Calculated properties

Ge3S2SeSn3Te3(010) surface (space group No. 8), 6.2 Å film; PBEsol; ionization potential (IP): 4.53 eV
indium gallium aluminum phosphide InGaAlP3 (space group No. 44); PBE; hole conductivity effective mass (directional harmonic mean): 0.227 m0; polycrystalline shear modulus in the Voigt-Reuss-Hill approximation: 41.72 GPa; polycrystalline Young's modulus (Hill): 105.0 GPa
LiC12 (space group P6/mmm); PBE+D3(BJ); mean atomic volume: 8.6 Å^3/atom
Cd5S4Se (space group R3m), (11-20) surface, 4.2 Å film; PBE; avg. NN distance rNN: 2.491 Å; distance between the top and bottom atomic planes of the slab: 2.809 Å; shortest interatomic distance: 2.475 Å
WMoS3Se (space group P3m1), Cr substituting for Mo, 1 in 4; PET-OMat-S (machine-learned potential) (remark: doubtful: it includes the strain energy of another functional's geometry); energy of substitution: 0.66 eV
L12 Fe3Ni (space group Pm-3m), (111) surface, 6.0 Å film; PBEsol; surface energy γ: 2.56 J m-2
orthorhombic calcium titanium trioxide(001) surface, 8.0 Å film; PBEsol; calculated VBM–CBM gap: 2.29 eV [measured: bulk CaTiO3 (Pnma): band gap 3.5 eV (approximate value)]
LiMoC2 (space group R-3m), (11-20) surface, 9.2 Å film; r2SCAN+rVV10; workfunction: 4.65 eV
barium strontium rhodium germanide BaSrRh4Ge4 (space group No. 12); r2SCAN; calculated VBM–CBM gap: 0.00 eV
L11 CuNi(10-10) surface, 4.3 Å film; PBEsol; avg. NN distance rNN: 2.367 Å; distance between the top and bottom atomic planes of the slab: 3.323 Å; shortest interatomic distance: 2.338 Å
Ag2In5 (space group C2/m); LDA (remark: doubtful: it includes the strain energy of another functional's geometry); formation energy: 0.05 eV/atom
AsGa5InP2Sb3 (space group No. 8); SevenNet-l3i5 (machine-learned potential); mean atomic volume: 26.3 Å^3/atom
S3SeW2 (space group No. 10), ultrathin sheet, 2 layers; GLLB-SC; calculated Eg^dir: 2.146 eV
Ag2NiSn (space group P4/nmm); SevenNet-0 (machine-learned potential) (remark: doubtful: it relaxed to a cell whose proportions differ from the given one's by over 8%); mean atomic volume: 17.2 Å^3/atom
In2AlP3 (space group P-3m1), neutral P vacancy (next to 6 In), 24-atom cell, from the pure elements; revTPSS (remark: doubtful: it includes the strain energy of another functional's geometry); formation enthalpy: 0.19 eV
cadmium metastannate(001) surface (space group No. 62), 8.2 Å film; PBE; ionization potential (IP): 6.55 eV